{"compound": "a free-standing (010) film of 6 cation layers cut from polar orthorhombic (Pca21) ZrO2", "system": "polar axis c, with 1 HF taken up on each face per 27 Å² cell", "method": "r²SCAN+rVV10", "remark": "not checked against measurements; sensitive to the arrangement of H; the k-mesh can miss a band edge", "ionisation energy (mean of both faces) [eV]": 8.16, "electron affinity (mean of both faces) [eV]": 3.75, "calculated band gap (counting any surface states) [eV]": 4.41}
{"compound": "substrate-free HfO₂ film 8 cation layers thick, cut parallel to the (011) plane of the monoclinic P21/c crystal", "system": "peroxide-type oxygen adsorption on both sides, 3 O per side per 37 Å² cell", "method": "r²SCAN+rVV10", "remark": "not checked against measurements; the k-mesh can miss a band edge", "ionisation energy (face with the higher vacuum level) [eV]": 7.29, "ionisation energy (face with the lower vacuum level) [eV]": 6.06, "electron affinity (face with the higher vacuum level) [eV]": 4.46, "electron affinity (face with the lower vacuum level) [eV]": 3.23, "calculated band gap (counting any surface states) [eV]": 2.83}